Simulation summary

the second transition state in the aqueous cleavage of the Si-H bond of Si(SiH3)(CH3)(OH)-H (a cluster model of silicon with carbon) by water (3 further explicit waters, in pure water, associative path; at this point: Si-H breaks and 2 H transfers) was studied in ωB97M-V/SMD//B3LYP-D4, where its Wiberg bond order (WBO) of the silicon–hydrogen bond to the leaving group equals 0.52, its IAO partial charge of the central Si equals 1.22 e and its charge of the departing H atom in the intrinsic atomic orbital basis equals -0.35 e. Within ωB97M-V/SMD//B3LYP-D4, the intermediate in the aqueous cleavage of the Si-H bond of Si(AsH2)(SiH3)(OH)-H (a cluster model of silicon with arsenic) by HF2⁻ (3 further explicit waters, etchant at 1 mol/L, associative path; at this point: adduct) is found to have a Wiberg bond order (WBO) of the silicon–hydrogen bond to the leaving group of 0.87, an IAO partial charge of the central Si of 1.00 e, a charge of the departing H atom in the intrinsic atomic orbital basis of -0.20 e and a Si-F Wiberg bond order (new bond) of 0.38. Within ωB97M-V/SMD//B3LYP-D4, the intermediate in the aqueous cleavage of the Si-H bond of SiH(SiH3)2-H (a cluster model of silicon) by water (helped by NH3) (3 further explicit waters, etchant at 1 mol/L, associative path; at this point: adduct) is found to have a Wiberg bond order (WBO) of the silicon–hydrogen bond to the leaving group of 0.90, an IAO partial charge of the central Si of 0.39 e, a charge of the departing H atom in the intrinsic atomic orbital basis of -0.17 e and a Si-O Wiberg bond order (new bond) of 0.33. Within ωB97M-V/SMD//B3LYP-D4, the second transition state in the aqueous cleavage of the Si-H bond of SiH(SiH3)2-H (a cluster model of silicon) by water (helped by ethylenediamine) (3 further explicit waters, etchant at 1 mol/L, associative path; at this point: Si-H breaks and H transfer) is found to have a Wiberg bond order (WBO) of the silicon–hydrogen bond to the leaving group of 0.23, an IAO partial charge of the central Si of 0.59 e and a charge of the departing H atom in the intrinsic atomic orbital basis of -0.28 e.